Calculated properties

Q: What does ωB97M-V//r2SCAN+rVV10 give for XeF2 on the hydroxylated (-111) facet of monoclinic-phase ZrO2 bearing 4.5 bridging OH nm⁻² (coverage 0.75 per nm², reacted: split into Xe (unbound) and 2 × F (on Zr), 2 Xe-F bonds opened) (remark: not checked against measurements; other products may be lower)?
A: The reactive adsorption energy from the gas (negative if exothermic) is -3.54 eV.

Task: estimate the r2SCAN+rVV10 result for XeF2 adsorbed on Si(100)-(2×1), with one OH and one H on each dimer, and every OH on the same side of the row (coverage 0.85 per nm², reacted: split into Xe (unbound) and 2 × F (on Si), 2 Xe-F bonds opened) (remark: not checked against measurements; other products may be lower).
Answer: reactive adsorption energy from the gas (negative if exothermic) -7.21 eV

Q: What does rev-vdW-DF2//r2SCAN+rVV10 give for ZrCp(NMe2)3 adsorbed on amorphous SiO2 with 4.1 OH per nm² (coverage 0.69 per nm², reacted: ZrC11H24N3 (with H from the surface, on O)) (remark: the same calculation in r2SCAN+rVV10 missed its lab check; one small patch, and a learned potential made the glass; the surface is metastable, as it has a lower form; other products may be lower)?
A: The reactive adsorption energy from the gas (negative if exothermic) is -2.03 eV.

Q: What does vdW-DF2 give for Br2 on an otherwise clean Ru(0001) surface (coverage 0.99 per nm², reacted: split into 2 × Br (on Ru), 1 Br-Br bond opened) (remark: the same calculation in r2SCAN+rVV10 missed its lab check)?
A: The reactive adsorption energy from the gas (negative if exothermic) is -4.18 eV.

Q: What does rev-vdW-DF2//r2SCAN+rVV10 give for clean monoclinic HfO2(001) substrate after WF6 adsorption (coverage 0.95 per nm², reacted: split into WOF5 (with O from the surface, on Hf) and F (on Hf), 1 W-F bond opened) (remark: not checked against measurements; the surface is metastable, as it has a lower form; other products may be lower)?
A: The reactive adsorption energy from the gas (negative if exothermic) is -3.37 eV.

Task: estimate the HSE06-D3//r2SCAN+rVV10 result for ZnEt2 adsorbed on Si0.5Ge0.5(100)-(2×1), with one H on each dimer atom (coverage 0.82 per nm², reacted: split into ZnC2H5 (on Ge) and C2H5 (on Si), 1 Zn-C bond opened) (remark: not checked against measurements; one random arrangement of the alloy; other products may be lower).
Answer: reactive adsorption energy from the gas (negative if exothermic) -1.14 eV

Task: estimate the r2SCAN+rVV10 result for GaCl3 on clean NiSi(010) (Pnma setting, b the shortest axis) (coverage 0.89 per nm², reacted: split into GaCl2 (on Ni and Si) and Cl (on Si), 1 Ga-Cl bond opened) (remark: not checked against measurements; the thin slab distorts; counts from the monomer, though the vapour can be largely dimers; the surface is metastable, as it has a lower form; other products may be lower).
Answer: reactive adsorption energy from the gas (negative if exothermic) -3.02 eV

Q: What does RPBE-D3//r2SCAN+rVV10 give for adsorbed Si2Cl6 on clean anatase-TiO2(101) (coverage 0.86 per nm², reacted: split into SiOCl3 (with O from the surface, unbound), Cl (on Ti) and SiCl2 (on O), 1 Si-Si and 1 Si-Cl bonds opened) (remark: not checked against measurements; electrons probably enter the slab's conduction band, so it's sensitive to the cell and method; other products may be lower)?
A: The reactive adsorption energy from the gas (negative if exothermic) is -1.58 eV.

Task: estimate the vdW-DF2 result for Si(OEt)4 adsorbed on Mo(110), with half a layer of O in threefold hollows (2×1) (coverage 0.89 per nm², reacted: split into SiC6H15O3 (on Mo and O) and C2H5O (on Mo), 1 Si-O bond opened) (remark: not checked against measurements; other products may be lower).
Answer: reactive adsorption energy from the gas (negative if exothermic) -2.00 eV

Task: estimate the vdW-DF2 result for H2S adsorbed on bare Nb(110) (coverage 0.81 per nm², reacted: split into S (on Nb) and 2 × H (on Nb), 2 S-H bonds opened) (remark: the same calculation in r2SCAN+rVV10 missed its lab check; other products may be lower).
Answer: reactive adsorption energy from the gas (negative if exothermic) -4.65 eV

Task: estimate the HSE06-D3//r2SCAN+rVV10 result for hexafluorobutadiene adsorbed on Ge(100)-(2×1), with one H on each dimer atom (coverage 0.78 per nm², reacted: C4HF6 (with H from the surface, on Ge), 1 C-F bond opened and 1 C-F bond formed) (remark: not checked against measurements; other products may be lower).
Answer: reactive adsorption energy from the gas (negative if exothermic) -2.42 eV

Task: estimate the RPBE-D3//r2SCAN+rVV10 result for acetic acid adsorbed on bare bixbyite In2O3(111) (coverage 0.56 per nm², reacted: split into C2H3O2 (on In) and H (on O), 1 O-H bond opened) (remark: other products may be lower).
Answer: reactive adsorption energy from the gas (negative if exothermic) -2.00 eV